With r²SCAN, we obtain for a (010)-oriented surface of orthorhombic In3P2Sb (Imm2) (19.3 Å thin film) an E_vac − E_VBM of 4.77 eV.